- InB2As3 [P-3m1]: DFT-LDA density of states within about 0.4 eV of the Fermi level 0.353 states/eV per atom
- Nb3ReS4Se4 [P3m1]: GFN1-xTB (tight binding) density of states within about 0.4 eV of the Fermi level 0.934 states/eV per atom
- Sn2S3Te [P3m1], ε_biax = +2.4% in the (0001) plane, all other strains zero: rev-vdW-DF2 density of states within about 0.4 eV of the Fermi level 0.248 states/eV per atom
- Au8TeS3Se4 [P3m1]: PBE+D3(BJ) (remark: doubtful) density of states within about 0.4 eV of the Fermi level 0.352 states/eV per atom
- SnSi2S [Cm], at 1.5 GPa: rev-vdW-DF2 density of states within about 0.4 eV of the Fermi level 0.296 states/eV per atom
- SnTe2 [Fd-3m], -1.5% (001) biaxial strain: PBE+D3(BJ) density of states within about 0.4 eV of the Fermi level 0.645 states/eV per atom, mean in-plane stress, positive in tension -0.617 GPa
- Pb3CdSn2Te6 [Cmmm]: WC (remark: doubtful) density of states within about 0.4 eV of the Fermi level 0.110 states/eV per atom
- Ti2HfCN2 [P3m1], ε_[0001] = +2%, uniaxial: rSCAN density of states within about 0.4 eV of the Fermi level 0.338 states/eV per atom
- MoCuAl10 [R-3]: GGA-PBE density of states within about 0.4 eV of the Fermi level 0.498 states/eV per atom
- AsP2 [P21/m]: PBE+D3 density of states within about 0.4 eV of the Fermi level 0.329 states/eV per atom
- Sr2HfRuO6 [P4/mcc]: GGA-PBE density of states within about 0.4 eV of the Fermi level 0.273 states/eV per atom, spin polarisation near the Fermi level -52.03 %, largest spin moment on one atom 1.397 μB
- Sn2GeC5 [P3m1]: GGA-PBE density of states within about 0.4 eV of the Fermi level 0.153 states/eV per atom